Simulation summary

transition-state theory on HSE06-D3(BJ)//r²SCAN+rVV10 gives the reaction SiH2Cl2(g) → SiHCl2* + H* (dissociative adsorption) at the two atoms of one dimer (bare Ge and bare Ge) on adsorbate-free Ge(001)-(2×1) (2.56 nm² supercell) (remark: r2SCAN+rVV10 missed its lab check on barriers) a log10 of the gas-surface reaction rate in s⁻¹ per free site at a reactant gas pressure of 1 Torr and 300 °C of 0.9, a log10 of the gas-surface reaction rate in s⁻¹ per free site at a reactant gas pressure of 1 Torr and 400 °C of 0.9, a log10 of the gas-surface reaction rate in s⁻¹ per free site at a reactant gas pressure of 1 Torr and 500 °C of 1.0, a log10 k_ads→TS (k in s⁻¹) at 300 °C of 6.9, a log10 k_ads→TS (k in s⁻¹) at 400 °C of 7.6 and a log10 k_ads→TS (k in s⁻¹) at 500 °C of 8.1. r²SCAN with half a core hole gives an O atom (neighbours Zn at 1.96 Å (which has 4 O), In at 2.02 Å (4 O), In at 2.12 Å (5 O)) in amorphous In-Ga-Zn oxide (In:Ga:Zn = 5:1:6) (defect-free, quenched sample 3, 1 eV broadening, energy scale calibrated to ZnO's measured peak) (remark: not checked against measurements; a learned potential made the glass) a peak absorption cross section at the oxygen K edge (1st peak out of 5) of 1.06 Mb, an O K-edge XAS intensity at the top of peak 2 of 5 (as a cross section) of 0.66 Mb, a σ_peak (O K-edge XAS, peak 3 of 5) of 0.73 Mb, a cross section at the 4th of 5 maxima in the O K-edge XANES of 0.81 Mb and a cross section at the 5th of 5 maxima in the O K-edge XANES of 0.50 Mb.